Calculated properties

Calculations on the recoil ejection of ZnF from the surface of fluorine-modified wurtzite ZnO(10-10) (formerly bare, O substituted by 2 F, 4.5 per nm²) (ZnF with its bridging ligands kicked collectively along the outward normal, 1 Zn–O + 4 Zn–F + 1 F–Zn bonds to the surface, Zn depth 0.88 Å below the top atom, cell area 1.34 nm², 0 K) with r2SCAN yield a length of its Zn-O bond to the surface (before the kick) of 2.27 Å, a mean length of its Zn-F bonds to the surface (before the kick) of 2.07 Å, a length of its F-Zn bond to the surface (before the kick) of 1.94 Å, a Zn-F bond length within the group (before the kick) of 1.97 Å, a total Bader charge of the group (before the kick) of 0.74 e and a Bader charge of the kicked Zn (before the kick) of 1.49 e.